DFT results

Within CHGNet 0.3.0 (machine-learned potential), L12 TaCo3 in Pm-3m (-1.5% isotropic strain within the (111) plane) is found to have an energy difference ΔE with respect to the unstrained lattice of 6.347 meV per atom and an average in-plane stress (tensile positive) of -5.855 GPa.

Within PBE+D3(BJ), BiVC2 in P63mc (-2.4% biaxial strain in the (0001) plane) is found to have an energy difference ΔE with respect to the unstrained lattice of 18.12 meV per atom and an average in-plane stress (tensile positive) of -7.454 GPa.

Within PET-OMAD-S (machine-learned potential), GeSi7 in R3m (-4.5% biaxial strain in the (0001) plane, other dimensions held) is found to have an energy difference ΔE with respect to the unstrained lattice of 59.64 meV per atom and an average in-plane stress (tensile positive) of -11.47 GPa.

Ga4Se3S in R3m (+1.6% isotropic strain within the (0001) plane) was studied in PBE+D3(BJ), where its energy difference ΔE with respect to the unstrained lattice equals 3.888 meV per atom and its average in-plane stress (tensile positive) equals 1.717 GPa.

PdNiGeSi in P4mm (+0.8% isotropic strain within the (100) plane) was studied in PET-OMat-S (machine-learned potential), where its energy difference ΔE with respect to the unstrained lattice equals 0.669 meV per atom and its average in-plane stress (tensile positive) equals 0.872 GPa.

SnGe2O6 in C2/c (under biaxial strain of +1% in the (001) plane, other dimensions fixed) was studied in GGA-PBEsol, where its energy difference ΔE with respect to the unstrained lattice equals 1.440 meV per atom and its average in-plane stress (tensile positive) equals 1.741 GPa.

PdCuAuSn in Pmm2 (under biaxial strain of -3.6% in the (100) plane, other dimensions fixed) was studied in MACE-MPA-0 (machine-learned potential), where its energy difference ΔE with respect to the unstrained lattice equals 37.09 meV per atom and its average in-plane stress (tensile positive) equals -11.27 GPa.

Within GGA-PBE, Fe4GeSi3 in R3 (-2% biaxial strain in the (0001) plane) is found to have an energy difference ΔE with respect to the unstrained lattice of 13.23 meV per atom and an average in-plane stress (tensile positive) of -9.368 GPa.

Within SevenNet-l3i5 (machine-learned potential), ZnGeN2 in R3m (+0.75% shear deformation between [11-20] and [1-100]) is found to have an energy difference ΔE with respect to the unstrained lattice of 0.165 meV per atom and a stress in shear of 0.588 GPa.

Within MACE-MPA-0 (machine-learned potential), RuCo3Si4 in R3 (-1% isotropic strain within the (0001) plane) is found to have an energy difference ΔE with respect to the unstrained lattice of 2.972 meV per atom and an average in-plane stress (tensile positive) of -4.225 GPa.

Bi2TeSe in P3m1 (under biaxial strain of +2.25% in the (0001) plane, other dimensions fixed) was studied in MACE-MPA-0+D3(BJ) (machine-learned potential), where its energy difference ΔE with respect to the unstrained lattice equals 9.459 meV per atom and its average in-plane stress (tensile positive) equals 2.009 GPa.

HgZnS2 in P3m1 (+6.75% shear deformation between [1-100] and [11-20]) was studied in Stillinger-Weber (force field), where its energy difference ΔE with respect to the unstrained lattice equals 9.428 meV per atom and its stress in shear equals 1.884 GPa.

Within GGA-PBEsol, InN (under biaxial strain of +3% in the (10-10) plane, other dimensions fixed) is found to have an energy difference ΔE with respect to the unstrained lattice of 24.23 meV per atom and an average in-plane stress (tensile positive) of 8.081 GPa.

Within r²SCAN+D3(BJ), ZrSe3 in P21/m (+1% uniaxial strain parallel to [010]) is found to have an energy difference ΔE with respect to the unstrained lattice of 0.892 meV per atom and a uniaxial stress (+ tensile, − compressive) of 1.221 GPa.

Within GGA-PBEsol, SnS in Pnma (-1% uniaxial strain parallel to [001]) is found to have an energy difference ΔE with respect to the unstrained lattice of 0.240 meV per atom and a uniaxial stress (+ tensile, − compressive) of -0.297 GPa.

Within PBE+D3(BJ), 15R-ZnS (-1% uniaxial strain parallel to [1-100]) is found to have an energy difference ΔE with respect to the unstrained lattice of 0.522 meV per atom and a uniaxial stress (+ tensile, − compressive) of -0.909 GPa.

Bi5Sb3 in R3m (+1.6% uniaxial strain parallel to [11-20]) was studied in PW91, where its energy difference ΔE with respect to the unstrained lattice equals 1.375 meV per atom and its uniaxial stress (+ tensile, − compressive) equals 0.819 GPa.

BaSrF2Cl2 in Imma (-0.75% uniaxial strain parallel to [001]) was studied in PET-MAD-S 1.6 (machine-learned potential), where its energy difference ΔE with respect to the unstrained lattice equals 0.151 meV per atom and its uniaxial stress (+ tensile, − compressive) equals -0.291 GPa.

Within SevenNet-0 (machine-learned potential), La2IrSn4 in Amm2 (under biaxial strain of +3% in the (010) plane, other dimensions fixed) is found to have an energy difference ΔE with respect to the unstrained lattice of 18.62 meV per atom and an average in-plane stress (tensile positive) of 3.256 GPa.

Within GGA-PBE, α-CsCl (+0.75% isotropic strain within the (001) plane) is found to have an energy difference ΔE with respect to the unstrained lattice of 0.450 meV per atom and an average in-plane stress (tensile positive) of 0.265 GPa.

HfTiNb2N4 in P2/m (under biaxial strain of +1.5% in the (001) plane, other dimensions fixed) was studied in PET-MAD-S 1.6 (machine-learned potential), where its energy difference ΔE with respect to the unstrained lattice equals 7.793 meV per atom and its average in-plane stress (tensile positive) equals 7.518 GPa.

Within PBE+D3(BJ), InGa3Se2S2 in P3m1 (+3.6% biaxial strain in the (0001) plane, other dimensions held) is found to have an energy difference ΔE with respect to the unstrained lattice of 19.90 meV per atom and an average in-plane stress (tensile positive) of 3.511 GPa.

Hg3S2Se in C2 (-1% isotropic strain within the (001) plane) was studied in PET-OMAD-S+D3(BJ) (machine-learned potential), where its energy difference ΔE with respect to the unstrained lattice equals 0.701 meV per atom and its average in-plane stress (tensile positive) equals -0.509 GPa.

Sr2HfTiO6 in P4mm (+3% isotropic strain within the (001) plane) was studied in GGA-PBEsol, where its energy difference ΔE with respect to the unstrained lattice equals 23.79 meV per atom and its average in-plane stress (tensile positive) equals 9.604 GPa.